Calculated properties

At the DFT-LDA level, a neutral H interstitial in BaCuGa3 (I4mm) (25-atom cell) shows a density of states within about 0.4 eV of the Fermi level of 0.412 states/eV per atom. According to BEEF-vdW, Au substituting for Pt (next to 12 Pt) in Pt7Cu (Fm-3m) (1 in 28) has a substitution energy of 0.49 eV. At the GGA-PBEsol level, a neutral Pt vacancy (4-fold site) in Ca2Pt3AgGe4 (P-4m2) (30-atom cell) shows a density of states within about 0.4 eV of the Fermi level of 0.456 states/eV per atom. According to GGA-PBEsol, K4InBr2Cl3 (C2/m, no. 12) has a volume of 32.4 Å³/atom.